Simulation summary

- hafnium scandium aluminum oxynitride glass (Sc/(Hf+Sc+Al) = 0.28, Al/(Hf+Sc+Al) = 0.05, N/(N+O) = 0.5): r2SCAN+rVV10 (remark: a learned potential made the glass) density 8.107 g/cm³, Young's modulus 149 GPa, mean coordination of the cations 5.54, mean bond length 2.120 Å, formation energy -2.68 eV/atom
- S0.735Sb0.15Ge0.115 glass: a learned potential density 2.967 g/cm³, number density 35.60 atoms/nm³
- Ta0.5Ti0.44Bi0.06O2.22 glass: r2SCAN+rVV10 (remark: a learned potential made the glass) density 6.293 g/cm³, Young's modulus 97.7 GPa, mean coordination of the cations 5.57, mean bond length 1.969 Å, formation energy -3.05 eV/atom
- amorphous Ga36Si28W20Zn16 oxide: r2SCAN+rVV10 (remark: a learned potential made the glass) density 4.516 g/cm³, Young's modulus 60.0 GPa, mean coordination of the cations 4.36, mean bond length 1.813 Å, formation energy -2.27 eV/atom
- glassy Ni0.53Co0.3B0.17: r²SCAN (remark: a learned potential made the glass) density 8.475 g/cm³, mean coordination 11.9, mean bond length 2.393 Å, formation energy 0.0230 eV/atom
- amorphous Si6Se72Te22: r2SCAN+rVV10 (remark: a learned potential made the glass) density 4.487 g/cm³, Young's modulus 14.9 GPa, mean coordination 2.17, mean bond length 2.449 Å, formation energy 0.0112 eV/atom
- glassy B0.32Cu0.31Zr0.19Nb0.18: r²SCAN (remark: a learned potential made the glass) density 7.210 g/cm³, mean coordination 11.1, mean bond length 2.617 Å, formation energy -0.199 eV/atom
- S0.71As0.29 glass: a learned potential density 2.699 g/cm³, number density 36.53 atoms/nm³, mean coordination 2.286
- Te0.49S0.29As0.22 glass: r2SCAN+rVV10 (remark: a learned potential made the glass) density 4.686 g/cm³, Young's modulus 18.3 GPa, mean coordination 2.33, mean bond length 2.547 Å, formation energy 0.0507 eV/atom
- amorphous La60Nb40 oxide: r2SCAN+rVV10 (remark: a learned potential made the glass) density 5.620 g/cm³, Young's modulus 72.5 GPa, mean coordination of the cations 6.49, mean bond length 2.309 Å, formation energy -3.44 eV/atom
- amorphous Ca70Zr20Cu5La5: r²SCAN (remark: a learned potential made the glass) density 2.504 g/cm³, mean coordination 12.2, mean bond length 3.728 Å, formation energy 0.139 eV/atom
- amorphous Si94Y6 oxynitride with 50% N: r2SCAN+rVV10 (remark: a learned potential made the glass) density 2.972 g/cm³, Young's modulus 161 GPa, mean coordination of the cations 4.16, mean bond length 1.761 Å, formation energy -1.95 eV/atom